First-principles data

When triclinic AgCuGeS₃SeSr [P1, triclinic] (pressurized to 8 GPa) is calculated with r2SCAN meta-GGA (remark: without LO-TO splitting), the highest Γ-point phonon frequency is 430 1/cm.
We ran LAK on orthorhombic Br₃CsK₂ [Immm, orthorhombic] and found that its atomic volume is 39.8 Å³/atom.
We ran r2SCAN-L on cubic GaHfMgRh [F-43m, cubic] and found that its ΔHf is -0.52 eV per atom.
We ran DFT (PBEsol) on tetragonal ordered Sr₀.₂₅Ca₀.₇₅S [P4/mmm, tetragonal] (uniaxial [110] strain of +1.5%) and found that its computed energy band gap is 2.20 eV.